Simulation summary

With rev-vdW-DF2, we obtain for an ordered monolayer of the thiol C7H8S (R-SH → RS* + ½ H2, R = benzyl) on clean gold (111) surface (packing density 4.58 molecules/nm², 2 per supercell) (remark: this kind of calculation missed its lab check; without the metal adatoms that real thiolates bind; such changes were mostly too negative; without the herringbone reconstruction) a work function change upon coating of -1.46 eV.
Calculations on Rh dopant on the Si lattice site at the Shockley partial with 30° between its line and Burgers vector in cubic elemental silicon (#227) (Burgers vector 1/6⟨112⟩, line along ⟨110⟩, glide plane (111), core structure: glide set, with its core atoms paired along the line, one defect per 15.4 Å of line) with dielectric-dependent r²SCAN hybrid on r²SCAN geometries (remark: the same calculation in r2SCAN missed its lab check) yield a defect–dislocation binding energy at midgap EF, q = -1 at the core and q = +1 in the bulk, positive for attraction of 0.77 eV.
With optB88-vdW//rev-vdW-DF2, we obtain for H atom transfer from adsorbed CH3NH to the Si-terminated NbSi2(10-12) surface, leaving CH3N* (remark: not checked against measurements) a ΔE_rxn (species adsorbed separately) of -0.21 eV.
Calculations on AlHCl adsorbed on Al-terminated γ-TiAl(110) with rev-vdW-DF2 (remark: some starts fell apart, so it may be short-lived) yield a minimum Al-Al bond length between adsorbate and surface of 2.59 angstrom, a minimum adsorbate–surface Al–Ti distance of 2.61 angstrom, a minimum adsorbate–surface H–Al distance of 1.74 angstrom, an Al-Cl bond length of the adsorbed species of 2.14 angstrom and an Al-H bond length of the adsorbed species of 1.80 angstrom.
Calculations on P63mc ZnO containing 2.6×10²¹ cm⁻³ of Hf_Zn substitutional defects (6.25% of Zn sites) (neutral dopants in a periodic supercell, undoped r2SCAN lattice parameters, without SOC) with DFT (r2SCAN) (remark: not checked against measurements) yield a scattering potential of the dopant for conduction electrons (product of cell volume and r.m.s. matrix element, wave vector change 0.60 Å⁻¹, 1.05 eV from the band edge) of 21 eV Å³.
With RPBE-D3//r²SCAN+rVV10, we obtain for HCOOH adsorbate on a clean AlN(10-10) substrate (coverage 1.08 per nm², reacted: split into CHO2 (on Al) and H (on N), 1 O-H bond opened) (remark: not checked against measurements; other products may be lower) a reactive adsorption energy relative to the gas-phase molecule (negative = exothermic) of -3.84 eV.
With transition-state theory on HSE06-D3(BJ)//r²SCAN+rVV10, we obtain for the reaction O-H* + Si2Cl6 → O-Si(SiCl3)Cl2* + HCl (first ligand exchange; SiCl3 = trichlorosilyl) on amorphous SiO2 surface with an OH density of 4.1 nm⁻² (A = 1.45 nm² per surface cell) (remark: r2SCAN+rVV10 missed its lab check on barriers; one patch of a glass that a learned potential made) a log rate (base 10, s⁻¹ per free site) with the gas at 1 Torr as the initial state, at 100 °C of -1.0, a log rate (base 10, s⁻¹ per free site) with the gas at 1 Torr as the initial state, at 200 °C of -1.0, a log rate (base 10, s⁻¹ per free site) with the gas at 1 Torr as the initial state, at 300 °C of -0.9, a log rate (base 10, s⁻¹ per free site) with the gas at 1 Torr as the initial state, at 400 °C of -0.8, a log₁₀ of the first-order rate constant for reaction from the adsorbed state, in s⁻¹, at 100 °C of -1.0 and a log₁₀ of the first-order rate constant for reaction from the adsorbed state, in s⁻¹, at 200 °C of 1.6.
Calculations on hexagonal BaMo3Se3 (#176) (cell and coordinates from the r²SCAN meta-GGA) with DFT (r2SCAN) yield an a-axis ρ₀λ figure of merit in the constant-mean-free-path approximation of 173 ×10⁻¹⁶ Ω m², a c-axis ρ₀λ figure of merit in the constant-mean-free-path approximation of 14.9 ×10⁻¹⁶ Ω m² and a ratio λ/⟨σ⟩ of mean free path to direction-averaged conductivity (constant λ) of 38.1 ×10⁻¹⁶ Ω m².